Calculated properties

We ran PET-OMat-S+D3(BJ) (machine-learned potential) on Ba₂SeH₂ (No. 139) (+1% biaxial strain in the (100) plane) (remark: without LO-TO splitting) and found that its highest-frequency Γ mode without LO–TO splitting is 831 1/cm. When CuGaO₂ (No. 12) is calculated with r2SCAN meta-GGA, the ω_max(Γ) of the simulation cell is 727.5 1/cm.